Relaxed structures from a DFT study of interstitial O at the P core of the 30° Shockley partial in InP (F-43m)

They can include metastable forms and reference structures, such as a clean host or a free molecule. Learned potentials proposed many of the starting structures, and made any amorphous part.

The defect in the perfect supercell (In288OP288), relaxed in r2SCAN:
577
Lattice="21.7031 -20.4618 0 21.7031 20.4618 0 0 0 16.707" pbc="T T T"
P 21.706 -17.901 0.002
In 24.116 -17.052 0.001
P 16.875 -14.491 0.003
P 24.106 -14.496 0.001
In 19.286 -13.64 0.002
In 26.516 -13.647 0
P 12.054 -11.086 0.001
P 19.28 -11.083 0.001
P 26.499 -11.091 0.001
In 14.463 -10.231 0.001
In 21.69 -10.231 0.001
In 28.907 -10.242 0.004
P 14.463 -7.673 0
P 21.679 -7.674 0.002
P 28.871 -7.685 0.006
In 9.648 -6.82 0
In 16.872 -6.819 -0.001
In 24.086 -6.82 0.005
In 31.276 -6.832 0.023
P 9.649 -4.262 0.001
P 16.878 -4.261 -0.001
P 24.109 -4.263 0
P 38.616 -4.254 0.009
In 4.834 -3.409 0.003
In 12.059 -3.407 0
In 19.289 -3.408 -0.001
In 26.522 -3.413 0
In 33.782 -3.414 0.014
P 4.83 -0.851 0.002
P 19.291 -0.851 0
P 26.525 -0.855 0
P 33.766 -0.854 0.005
P 12.059 -0.849 0
P 41.009 -0.845 0.004
In 0.013 0.004 0.004
In 7.241 0.002 0.001
In 14.47 0.004 -0.001
In 21.703 0.001 -0.001
In 28.939 -0.007 0
In 36.176 0.007 0.007
P 7.237 2.559 0.001
P 14.47 2.562 0
P 21.703 2.558 0
P 28.938 2.552 0.001
P 36.171 2.563 0.005
In 9.648 3.414 0
In 16.882 3.412 0.001
In 24.115 3.409 0
In 31.349 3.404 0.002
In 38.583 3.415 0.004
P 16.883 5.97 0.004
P 24.116 5.967 0.001
P 31.348 5.963 0.001
In 12.059 6.824 0.002
In 19.295 6.822 0.002
In 26.527 6.818 0.002
In 33.758 6.818 0.002
P 19.3 9.38 0.005
P 26.528 9.376 0.002
In 21.712 10.232 0.004
In 28.939 10.229 0.002
P 21.723 12.789 0.008
P 28.941 12.787 0.002
In 16.949 13.646 0.034
In 24.132 13.643 0.004
P 24.127 16.2 0.004
In 19.321 17.059 0.009
P 14.537 12.776 0.068
In 20.498 -17.051 2.09
P 20.492 -14.494 2.09
P 27.73 -14.491 2.087
In 15.67 -13.64 2.091
In 22.902 -13.642 2.09
P 15.667 -11.083 2.09
P 22.895 -11.085 2.09
P 30.139 -11.08 2.084
In 10.85 -10.232 2.089
In 18.077 -10.229 2.09
In 25.304 -10.232 2.091
In 32.553 -10.226 2.085
P 10.851 -7.675 2.088
P 18.073 -7.672 2.089
P 25.289 -7.675 2.093
P 32.55 -7.667 2.085
In 13.259 -6.819 2.087
In 20.481 -6.818 2.09
In 27.695 -6.822 2.096
In 34.959 -6.805 2.109
P 6.037 -4.263 2.091
P 13.263 -4.261 2.088
P 20.492 -4.261 2.088
P 27.735 -4.264 2.085
P 34.981 -4.255 2.105
In 8.446 -3.409 2.09
In 15.673 -3.407 2.087
In 22.904 -3.409 2.087
In 30.153 -3.414 2.083
In 37.395 -3.406 2.093
P 8.445 -0.851 2.09
P 22.908 -0.852 2.088
P 30.145 -0.856 2.09
P 1.216 -0.85 2.093
P 15.675 -0.849 2.088
P 37.384 -0.85 2.092
In 3.626 0.003 2.091
In 10.855 0.003 2.089
In 18.086 0.003 2.088
In 25.32 -0.002 2.087
In 32.557 -0.002 2.092
In 39.796 0.003 2.091
P 3.621 2.56 2.09
P 10.853 2.561 2.089
P 18.087 2.56 2.09
P 25.321 2.556 2.088
P 32.555 2.556 2.092
P 39.79 2.559 2.091
In 6.032 3.413 2.089
In 13.265 3.413 2.089
In 20.498 3.412 2.089
In 27.733 3.406 2.089
In 34.965 3.412 2.093
P 13.264 5.97 2.091
P 20.499 5.969 2.09
P 27.733 5.963 2.089
P 34.962 5.969 2.091
In 8.439 6.824 2.086
In 15.676 6.821 2.093
In 22.911 6.82 2.09
In 30.143 6.816 2.09
P 15.675 9.38 2.094
P 22.914 9.377 2.092
P 30.143 9.374 2.089
In 18.091 10.227 2.093
In 25.326 10.23 2.091
P 18.124 12.786 2.118
P 25.33 12.787 2.093
In 20.53 13.645 2.101
In 27.74 13.641 2.091
P 20.517 16.202 2.099
In 22.926 17.055 2.094
P 21.704 -17.903 4.178
In 24.116 -17.05 4.177
P 16.875 -14.495 4.178
P 24.112 -14.493 4.177
In 19.286 -13.642 4.178
In 26.523 -13.639 4.176
P 12.052 -11.085 4.178
P 19.281 -11.084 4.177
P 26.52 -11.082 4.175
In 14.461 -10.23 4.177
In 21.691 -10.23 4.178
In 28.933 -10.23 4.174
P 14.458 -7.673 4.176
P 21.684 -7.672 4.177
P 28.932 -7.672 4.168
In 9.651 -6.82 4.177
In 16.866 -6.817 4.174
In 24.093 -6.818 4.179
In 31.348 -6.822 4.18
P 9.651 -4.262 4.177
P 16.876 -4.26 4.175
P 24.112 -4.261 4.175
P 31.351 -4.264 4.179
P 38.592 -4.262 4.185
In 4.834 -3.409 4.18
In 12.06 -3.407 4.176
In 19.287 -3.406 4.175
In 26.526 -3.41 4.172
In 33.762 -3.41 4.191
P 4.83 -0.851 4.179
P 26.525 -0.853 4.176
P 33.762 -0.853 4.183
P 41 -0.852 4.18
P 12.06 -0.85 4.177
P 19.29 -0.849 4.176
In 0.005 0.001 4.179
In 7.24 0.003 4.178
In 14.471 0.004 4.177
In 21.701 0.002 4.175
In 28.939 -0.004 4.178
In 36.174 -0.002 4.181
P 7.237 2.56 4.177
P 14.47 2.561 4.178
P 21.704 2.559 4.176
P 28.937 2.554 4.179
P 36.171 2.556 4.18
In 9.648 3.414 4.177
In 16.881 3.413 4.178
In 24.116 3.409 4.176
In 31.348 3.407 4.181
In 38.582 3.41 4.179
P 9.645 5.972 4.176
P 16.881 5.971 4.181
P 24.117 5.966 4.177
P 31.347 5.964 4.179
In 12.056 6.824 4.178
In 19.294 6.82 4.18
In 26.529 6.817 4.178
In 33.757 6.819 4.18
P 12.053 9.382 4.177
P 19.295 9.377 4.182
P 26.531 9.374 4.178
In 14.466 10.232 4.182
In 21.708 10.229 4.18
In 28.941 10.228 4.178
P 14.469 12.79 4.189
P 21.72 12.787 4.189
P 28.946 12.786 4.176
In 16.882 13.643 4.185
In 24.13 13.641 4.183
P 24.127 16.199 4.182
In 19.301 17.052 4.182
In 20.497 -17.052 6.266
P 20.493 -14.494 6.266
P 27.73 -14.492 6.265
In 15.668 -13.643 6.266
In 22.905 -13.641 6.265
P 15.665 -11.085 6.265
P 22.901 -11.083 6.263
P 30.138 -11.081 6.265
In 10.849 -10.232 6.267
In 18.074 -10.231 6.264
In 25.312 -10.229 6.262
P 10.851 -7.674 6.266
P 18.064 -7.674 6.261
P 25.31 -7.671 6.259
P 32.552 -7.674 6.27
In 13.259 -6.818 6.266
In 20.469 -6.817 6.256
In 27.725 -6.821 6.254
In 34.967 -6.825 6.285
P 6.04 -4.263 6.266
P 13.263 -4.261 6.265
P 20.491 -4.26 6.262
P 27.729 -4.263 6.262
P 34.969 -4.266 6.277
In 8.449 -3.408 6.266
In 15.673 -3.407 6.265
In 22.903 -3.405 6.26
In 30.143 -3.414 6.269
In 37.38 -3.411 6.273
P 1.211 -0.852 6.267
P 8.446 -0.85 6.265
P 30.143 -0.856 6.268
P 37.38 -0.854 6.27
P 15.675 -0.85 6.265
P 22.906 -0.849 6.263
In 3.622 0.001 6.266
In 10.856 0.004 6.265
In 18.086 0.002 6.265
In 25.318 0.001 6.263
In 32.555 -0.004 6.272
In 39.792 -0.001 6.268
P 3.619 2.559 6.266
P 10.854 2.562 6.265
P 18.087 2.56 6.266
P 25.32 2.558 6.265
P 32.554 2.553 6.269
P 39.789 2.557 6.267
In 6.03 3.413 6.265
In 13.265 3.415 6.266
In 20.499 3.409 6.266
In 27.733 3.407 6.267
In 34.964 3.407 6.268
P 13.262 5.973 6.267
P 20.501 5.966 6.266
P 27.732 5.965 6.267
P 34.961 5.965 6.267
In 8.438 6.824 6.265
In 15.674 6.825 6.269
In 22.913 6.817 6.266
In 30.143 6.817 6.268
P 15.673 9.383 6.272
P 22.916 9.374 6.266
P 30.143 9.375 6.267
In 10.849 10.231 6.269
In 18.086 10.231 6.268
In 25.327 10.227 6.266
P 18.087 12.789 6.271
P 25.34 12.785 6.263
In 20.501 13.642 6.269
In 27.747 13.641 6.265
P 20.506 16.199 6.269
In 22.918 17.052 6.268
In 21.687 -10.233 8.348
P 21.665 -7.676 8.34
P 28.927 -7.671 8.344
In 24.066 -6.817 8.323
P 24.106 -4.26 8.347
In 26.519 -3.405 8.347
P 21.734 12.785 8.339
In 24.14 13.642 8.348
P 21.703 -17.904 8.355
In 24.115 -17.051 8.354
P 16.873 -14.497 8.354
P 24.111 -14.494 8.353
In 19.283 -13.644 8.352
In 26.523 -13.641 8.353
P 12.053 -11.086 8.355
P 19.277 -11.086 8.351
P 26.517 -11.083 8.351
In 14.462 -10.231 8.354
In 28.929 -10.229 8.353
P 14.461 -7.673 8.354
In 9.649 -6.82 8.355
In 16.869 -6.818 8.353
In 31.349 -6.826 8.362
P 9.651 -4.262 8.354
P 16.877 -4.261 8.353
P 31.347 -4.267 8.36
P 38.59 -4.264 8.36
In 4.836 -3.408 8.353
In 12.06 -3.407 8.354
In 19.288 -3.408 8.351
In 33.759 -3.416 8.365
P 4.831 -0.851 8.353
P 19.291 -0.851 8.353
P 33.761 -0.858 8.361
P 40.998 -0.853 8.357
P 12.06 -0.849 8.354
P 26.523 -0.849 8.351
In 0.004 0 8.355
In 7.241 0.003 8.353
In 14.471 0.004 8.354
In 21.703 0.001 8.353
In 28.937 -0.004 8.356
In 36.172 -0.005 8.359
P 7.238 2.56 8.353
P 14.47 2.561 8.354
P 21.704 2.558 8.355
P 28.937 2.554 8.356
P 36.169 2.553 8.357
In 9.648 3.415 8.353
In 16.882 3.413 8.354
In 24.116 3.409 8.355
In 31.349 3.404 8.359
In 38.58 3.408 8.355
P 9.645 5.972 8.354
P 16.883 5.97 8.354
P 24.116 5.966 8.356
P 31.347 5.962 8.357
In 12.056 6.826 8.356
In 19.296 6.819 8.353
In 26.528 6.817 8.356
In 33.757 6.818 8.355
P 12.053 9.383 8.361
P 19.299 9.376 8.351
P 26.53 9.375 8.356
In 14.466 10.237 8.361
In 21.711 10.228 8.353
In 28.94 10.229 8.356
P 14.455 12.794 8.386
P 28.944 12.787 8.356
In 16.873 13.641 8.358
P 24.13 16.2 8.352
In 19.299 17.051 8.357
In 20.495 -17.053 10.442
P 20.487 -14.497 10.441
P 27.729 -14.493 10.441
In 15.668 -13.642 10.442
In 22.897 -13.646 10.439
P 15.666 -11.085 10.442
P 22.886 -11.09 10.437
P 30.136 -11.082 10.443
In 10.85 -10.232 10.444
In 18.076 -10.231 10.44
In 25.294 -10.238 10.432
P 10.851 -7.674 10.444
P 18.072 -7.674 10.44
P 25.24 -7.681 10.411
In 13.26 -6.819 10.443
In 20.481 -6.819 10.438
In 27.628 -6.815 10.373
P 6.037 -4.263 10.442
P 13.264 -4.261 10.442
P 20.492 -4.262 10.44
P 27.722 -4.261 10.433
In 8.447 -3.408 10.442
In 15.674 -3.407 10.441
In 22.904 -3.411 10.438
P 8.445 -0.851 10.441
P 22.907 -0.853 10.441
P 30.141 -0.858 10.445
P 37.38 -0.855 10.447
P 1.218 -0.848 10.441
P 15.675 -0.85 10.442
In 3.628 0.003 10.441
In 10.855 0.004 10.442
In 18.086 0.002 10.442
In 25.319 -0.002 10.443
In 39.792 0 10.445
P 32.554 2.547 10.447
P 3.621 2.56 10.441
P 10.854 2.562 10.441
P 18.087 2.56 10.442
P 25.32 2.556 10.444
P 39.786 2.557 10.443
In 6.032 3.412 10.441
In 13.265 3.415 10.442
In 20.499 3.411 10.443
In 27.732 3.406 10.445
In 34.962 3.408 10.444
P 13.265 5.972 10.443
P 20.5 5.969 10.443
P 27.732 5.964 10.445
P 34.961 5.966 10.443
In 8.438 6.822 10.443
In 15.678 6.824 10.442
In 22.911 6.82 10.444
In 30.143 6.817 10.445
P 15.681 9.381 10.445
P 22.915 9.378 10.443
P 30.143 9.375 10.444
In 18.096 10.227 10.44
In 25.326 10.23 10.443
P 18.156 12.784 10.399
P 25.331 12.788 10.442
In 20.552 13.647 10.425
In 27.741 13.642 10.443
P 20.522 16.204 10.438
In 22.929 17.057 10.44
In 32.548 -10.224 10.452
P 32.53 -7.669 10.47
In 34.952 -6.815 10.496
P 34.976 -4.265 10.452
In 30.143 -3.415 10.451
In 37.391 -3.412 10.453
In 32.557 -0.013 10.456
In 31.097 -6.851 12.434
P 21.704 -17.902 12.53
In 24.114 -17.056 12.529
P 16.873 -14.495 12.53
P 24.099 -14.501 12.528
In 26.509 -13.656 12.527
In 19.283 -13.642 12.529
P 12.053 -11.086 12.532
P 19.278 -11.085 12.529
P 26.484 -11.103 12.524
In 28.89 -10.258 12.518
In 14.463 -10.231 12.531
In 21.688 -10.233 12.528
P 14.463 -7.674 12.53
P 21.678 -7.675 12.527
P 28.731 -7.709 12.471
In 9.648 -6.82 12.531
In 16.872 -6.819 12.53
In 24.086 -6.821 12.524
P 9.65 -4.262 12.531
P 16.878 -4.261 12.53
P 24.107 -4.264 12.527
P 31.338 -4.3 12.534
P 38.625 -4.249 12.533
In 4.835 -3.408 12.531
In 12.06 -3.407 12.53
In 19.289 -3.409 12.529
In 26.52 -3.415 12.527
P 4.831 -0.851 12.53
P 19.291 -0.851 12.53
P 26.524 -0.857 12.53
P 33.758 -0.888 12.539
P 12.06 -0.849 12.53
P 41.012 -0.841 12.531
In 0.015 0.005 12.53
In 7.242 0.003 12.53
In 14.47 0.004 12.53
In 21.703 0 12.53
In 28.938 -0.007 12.535
In 36.162 -0.005 12.53
P 7.239 2.561 12.53
P 14.47 2.561 12.531
P 21.703 2.558 12.531
P 28.937 2.551 12.533
P 36.167 2.554 12.531
In 9.65 3.417 12.529
In 16.882 3.412 12.53
In 24.115 3.409 12.532
In 31.349 3.404 12.534
In 38.579 3.409 12.53
P 9.65 5.976 12.531
P 16.884 5.97 12.53
P 24.116 5.967 12.532
P 31.347 5.962 12.533
In 12.064 6.835 12.53
In 19.295 6.822 12.532
In 26.527 6.818 12.532
In 33.757 6.818 12.532
P 12.067 9.394 12.538
P 19.3 9.381 12.532
P 26.528 9.376 12.532
In 14.489 10.235 12.544
In 21.712 10.233 12.531
In 28.939 10.229 12.532
P 14.625 12.79 12.479
P 21.722 12.791 12.531
P 28.942 12.787 12.532
In 24.131 13.643 12.532
In 17.008 13.653 12.485
P 24.128 16.201 12.531
In 19.326 17.065 12.527
In 33.766 -3.464 12.551
O 33.529 -7.006 14.118
P 32.194 -7.743 14.531
In 20.509 -17.037 14.62
P 20.494 -14.484 14.619
P 27.713 -14.509 14.617
In 15.669 -13.642 14.62
In 22.904 -13.639 14.619
P 15.667 -11.085 14.619
P 22.89 -11.084 14.618
P 30.086 -11.112 14.614
In 32.497 -10.275 14.617
In 10.85 -10.232 14.62
In 18.076 -10.231 14.619
In 25.299 -10.235 14.617
P 10.851 -7.674 14.62
P 18.073 -7.674 14.618
P 25.272 -7.678 14.62
In 13.26 -6.819 14.619
In 20.482 -6.82 14.618
In 27.674 -6.822 14.622
In 35.482 -6.634 14.62
P 6.037 -4.262 14.62
P 13.263 -4.261 14.619
P 20.493 -4.262 14.618
P 27.725 -4.267 14.618
P 35.083 -4.141 14.64
In 8.446 -3.408 14.619
In 15.674 -3.408 14.618
In 22.905 -3.411 14.618
In 30.144 -3.426 14.619
In 37.478 -3.313 14.624
P 1.214 -0.851 14.62
P 8.445 -0.85 14.619
P 22.907 -0.853 14.618
P 30.144 -0.865 14.621
P 15.675 -0.85 14.618
P 37.419 -0.78 14.621
In 3.624 -0.002 14.62
In 10.855 0.004 14.618
In 18.086 0.002 14.618
In 25.32 -0.003 14.619
In 32.556 -0.011 14.619
In 39.83 0.039 14.621
P 32.554 2.548 14.621
P 3.615 2.553 14.619
P 10.854 2.562 14.618
P 18.087 2.56 14.619
P 25.32 2.555 14.62
P 39.802 2.587 14.621
In 6.025 3.4 14.619
In 13.265 3.415 14.618
In 20.498 3.411 14.619
In 27.732 3.406 14.621
In 34.963 3.407 14.62
P 13.265 5.973 14.619
P 20.5 5.969 14.62
P 27.732 5.964 14.621
P 34.962 5.965 14.62
In 8.418 6.8 14.616
In 15.679 6.816 14.621
In 22.911 6.821 14.62
In 30.143 6.817 14.621
P 15.694 9.375 14.624
P 22.913 9.379 14.621
P 30.143 9.375 14.62
In 18.103 10.238 14.622
In 25.325 10.23 14.621
P 18.119 12.796 14.626
P 25.331 12.788 14.621
In 20.528 13.646 14.626
In 27.74 13.642 14.62
P 20.517 16.204 14.622
In 22.926 17.054 14.621
P 31.366 -4.271 16.705
P 9.645 5.971 16.705
P 12.053 9.382 16.7
In 14.473 10.213 16.702
